{"compound": "PtBeSi", "space_group": "Pnma", "method": "r²SCAN", "formation energy per atom [eV per atom]": -0.55}